Calculated properties

Al4InN5 in R-3m
functional: PET-OMat-S (machine-learned potential)
remark: without LO-TO splitting
highest-frequency Γ mode without LO–TO splitting: 779 cm^-1